| compound | system | functional | remark | broken back-bond count per simulation cell |
|---|---|---|---|---|
| copper (110) surface, bare before adsorption, with 8.4 × 10¹⁴ I atoms/cm² adsorbed | 0.72 nm² surface cell | r²SCAN+rVV10 | a rebuilt layer, which a real surface needn't reach | 10 |
| a rearranged form of amorphous SiO2 with F, after adsorbing 4.1 HF per nm² | 1.45 nm² cell | r²SCAN+rVV10 | a rebuilt layer, which a real surface needn't reach; one patch of a glass that a learned potential made | 6 |